Pb₆STe₅ in P1̄, No. 2, neutral S_Te (site 3 of 3), 24-atom cell | SCAN+rVV10 | calculated widest band gap in the vicinity of the Fermi level: 0.873 eV | calculated energy separation between the highest filled and lowest empty states: 0.873 eV
MgZn₇O₈ in R3m, No. 160, Al_Zn (site 1 of 7), 1 in 21 | HSE06 (remark: doubtful) | calculated widest band gap in the vicinity of the Fermi level: 1.435 eV
Cd₂Zn₄S₃Se₃ in P3m1, No. 156 | optB88-vdW | calculated widest band gap in the vicinity of the Fermi level: 0.753 eV | calculated energy separation between the highest filled and lowest empty states: 0.753 eV
In₃GaAl₂P₆ in Pm, No. 6 | HSE06 | calculated widest band gap in the vicinity of the Fermi level: 2.204 eV | calculated energy separation between the highest filled and lowest empty states: 2.204 eV
Pb₇S₂Te₅ in P1̄, No. 2, Na_Pb (next to 6 Te), 1 in 14 | HSE06 | calculated widest band gap in the vicinity of the Fermi level: 1.188 eV | calculated energy separation between the highest filled and lowest empty states: 0.000 eV
tetragonal zinc phosphide, Ti_Zn (site 1 of 3), 1 in 24 | r²SCAN+D3(BJ)-ATM+SOC | calculated widest band gap in the vicinity of the Fermi level: 0.254 eV | calculated energy separation between the highest filled and lowest empty states: 0.000 eV [lab value: undoped Zn3P2 (P42/nmc): band gap 1.5 eV]
delafossite AgInO2 in R-3m, Pt substituting for In, 1 in 7 | r2SCAN | calculated widest band gap in the vicinity of the Fermi level: 0.658 eV | calculated energy separation between the highest filled and lowest empty states: 0.000 eV [lab value: undoped AgInO2 (α, delafossite, R-3m): band gap 1.92 eV]
Zn₁₇AgSe₁₈ in R3m, No. 160 | optB88-vdW | calculated widest band gap in the vicinity of the Fermi level: 1.066 eV | calculated energy separation between the highest filled and lowest empty states: 0.000 eV
KTlS in P2₁/m, No. 11, neutral K_Tl, 36-atom cell | DD-RSH-CAM | calculated widest band gap in the vicinity of the Fermi level: 2.843 eV | calculated energy separation between the highest filled and lowest empty states: 2.843 eV
Cd₈Se₇Te in Pm, No. 6, neutral Seᵢ, 32-atom cell | SG4 | calculated widest band gap in the vicinity of the Fermi level: 0.267 eV | calculated energy separation between the highest filled and lowest empty states: 0.267 eV
CsNaCuP in P2₁/m, No. 11, Si_P, 1 in 8 | r2SCAN | calculated widest band gap in the vicinity of the Fermi level: 0.343 eV | calculated energy separation between the highest filled and lowest empty states: 0.259 eV
In7P3As4 in R3, Se substituting for P, 1 in 6 | HSE06 | calculated widest band gap in the vicinity of the Fermi level: 0.563 eV | calculated energy separation between the highest filled and lowest empty states: 0.000 eV
BeCN2 in I-4m2, Ge substituting for C, 1 in 9 | HSE06 | calculated widest band gap in the vicinity of the Fermi level: 3.905 eV | calculated energy separation between the highest filled and lowest empty states: 3.905 eV
TlCu₂TaS₄ in Pm, No. 6, Zr_Ta, 1 in 4 | HSE06 | calculated widest band gap in the vicinity of the Fermi level: 2.576 eV | calculated energy separation between the highest filled and lowest empty states: 0.000 eV
Ba2Bi2Se5 in P-3m1 | rVV10 | calculated widest band gap in the vicinity of the Fermi level: 0.437 eV | calculated energy separation between the highest filled and lowest empty states: 0.437 eV
TiV₃O₈ in Pm, No. 6 | HISS (remark: doubtful) | calculated widest band gap in the vicinity of the Fermi level: 3.555 eV
Zr2SeTe3, sheet | HSE12 | calculated widest band gap in the vicinity of the Fermi level: 0.362 eV | calculated energy separation between the highest filled and lowest empty states: 0.362 eV
Na₃LiI₄ in Cmmm, No. 65, neutral V_Li, 32-atom cell | TASK | calculated widest band gap in the vicinity of the Fermi level: 6.849 eV | calculated energy separation between the highest filled and lowest empty states: 0.000 eV
In5Ga3P4As4 in Cm | HSE06 | calculated widest band gap in the vicinity of the Fermi level: 1.082 eV | calculated energy separation between the highest filled and lowest empty states: 1.082 eV
Ba₂OTe in P4/nmm, No. 129 | DD-RSH-CAM | calculated widest band gap in the vicinity of the Fermi level: 3.111 eV | calculated energy separation between the highest filled and lowest empty states: 3.111 eV [lab value: optical gap 3.0 eV (approximate value)]
4H-germanium, substitutional vanadium atom (site 2 of 2), 1 in 32 | HSE06 (remark: doubtful: the moment doesn't fit the electron count, so bands are partly filled on this k-mesh) | calculated widest band gap in the vicinity of the Fermi level: 0.577 eV | calculated energy separation between the highest filled and lowest empty states: 0.000 eV | total spin moment m_s of the cell: 2 μB | largest local spin magnetic moment μ_spin: 2.068 μB
B7P4AsSb2 in Cm, neutral B vacancy (site 3 of 7), 42-atom cell | HSE06 | calculated widest band gap in the vicinity of the Fermi level: 0.440 eV | calculated energy separation between the highest filled and lowest empty states: 0.000 eV
CsRbLa2O4 in P-6m2, neutral O vacancy (site 1 of 2), 32-atom cell | HLE16 | calculated widest band gap in the vicinity of the Fermi level: 1.615 eV | calculated energy separation between the highest filled and lowest empty states: 0.000 eV
Cd₇Se₅Te₂ in I4̄m2, No. 119, neutral V_Te, 28-atom cell | PBEsol0 | calculated widest band gap in the vicinity of the Fermi level: 1.875 eV | calculated energy separation between the highest filled and lowest empty states: 1.875 eV